{"compound": "orthorhombic Ni3PtCo3Fe", "space_group": "Pmm2", "system": "[010] axis strained uniaxially by -2.4%", "method": "MACE-MPA-0 (machine-learned potential)", "energy relative to the unstrained structure [meV/atom]": 7.000, "uniaxial stress (tension positive) [GPa]": -7.895}
{"compound": "tetragonal cesium silver antimony iodide", "space_group": "P4/mmm", "system": "[110] axis strained uniaxially by -1.5%", "method": "MACE-MPA-0 (machine-learned potential)", "energy relative to the unstrained structure [meV/atom]": 0.597, "uniaxial stress (tension positive) [GPa]": -0.278}
{"compound": "hexagonal MoSnS2Se2", "space_group": "P-6m2", "system": "biaxial ε∥ = +2%, (0001) plane", "method": "rev-vdW-DF2", "energy relative to the unstrained structure [meV/atom]": 9.849, "direction-averaged in-plane stress σip (positive for tension) [GPa]": 3.677}
{"compound": "TiPBr", "system": "sheet, +3% uniaxial strain in its plane, at right angles to a shortest lattice vector", "method": "PBEsol", "energy relative to the unstrained structure [meV/atom]": 10.47, "σ2D (uniaxial, tensile positive) [N/m]": 3.798}
{"compound": "GeSi7", "space_group": "R3m", "system": "-2% biaxial strain in the (0001) plane", "method": "LDA", "energy relative to the unstrained structure [meV/atom]": 10.97, "direction-averaged in-plane stress σip (positive for tension) [GPa]": -4.549}
{"compound": "orthorhombic MoPAs", "space_group": "Cmc2_1", "system": "[100] axis strained uniaxially by +3.6%", "method": "PET-OMAD-S (machine-learned potential)", "energy relative to the unstrained structure [meV/atom]": 10.55, "uniaxial stress (tension positive) [GPa]": 6.198}
{"compound": "MoSSe", "system": "two-dimensional structure, biaxial strain ε∥ = +2%", "method": "PET-OMAD-S (machine-learned potential)", "energy relative to the unstrained structure [meV/atom]": 11.20, "average in-plane stress σ2D (+ tensile, − compressive) [N/m]": 2.904}
{"compound": "orthorhombic NiCoFe2", "space_group": "Pmmm", "system": "under biaxial strain of +3% in the (100) plane, other dimensions fixed", "method": "EAM (force field)", "energy relative to the unstrained structure [meV/atom]": 19.76, "direction-averaged in-plane stress σip (positive for tension) [GPa]": 8.654}
{"compound": "rhombohedral NiCo3Si4", "space_group": "R3", "system": "biaxial ε∥ = -3%, (0001) plane", "method": "PET-OMat-S (machine-learned potential)", "energy relative to the unstrained structure [meV/atom]": 26.64, "direction-averaged in-plane stress σip (positive for tension) [GPa]": -13.19}
{"compound": "cubic LAO", "system": "biaxial ε∥ = -2%, (111) plane", "method": "PET-OMat-S (machine-learned potential)", "energy relative to the unstrained structure [meV/atom]": 12.73, "direction-averaged in-plane stress σip (positive for tension) [GPa]": -9.561}
{"compound": "Si", "space_group": "I-43m", "system": "+3.6% uniaxial strain along [001], other dimensions held", "method": "SevenNet-l3i5 (machine-learned potential)", "energy relative to the unstrained structure [meV/atom]": 11.01, "uniaxial stress (tension positive) [GPa]": 4.243}
{"compound": "Co4HfZrSi4", "space_group": "C2/m", "system": "-0.8% biaxial strain in the (001) plane", "method": "PET-OMat-S (machine-learned potential)", "energy relative to the unstrained structure [meV/atom]": 1.743, "direction-averaged in-plane stress σip (positive for tension) [GPa]": -2.629}
{"compound": "rhombohedral ordered ZnSn0.5Si0.5O3", "space_group": "R3", "system": "biaxial ε∥ = +1%, (0001) plane", "method": "rigid-ion Morse (force field)", "energy relative to the unstrained structure [meV/atom]": 2.669, "direction-averaged in-plane stress σip (positive for tension) [GPa]": 4.144}
{"compound": "Fe2PtNi", "space_group": "P2/m", "system": "-0.75% biaxial strain in the (001) plane", "method": "PET-OMat-S (machine-learned potential)", "energy relative to the unstrained structure [meV/atom]": 1.665, "direction-averaged in-plane stress σip (positive for tension) [GPa]": -2.827}
{"compound": "SnGeF8", "space_group": "C2/m", "system": "-1% uniaxial strain along [010]", "method": "LDA", "energy relative to the unstrained structure [meV/atom]": 1.136, "uniaxial stress (tension positive) [GPa]": -3.210}
{"compound": "corundum vanadium(III) oxide", "space_group": "R-3c", "system": "biaxial ε∥ = -2%, (10-10) plane", "method": "MACE-MPA-0 (machine-learned potential)", "energy relative to the unstrained structure [meV/atom]": 6.308, "direction-averaged in-plane stress σip (positive for tension) [GPa]": -4.783}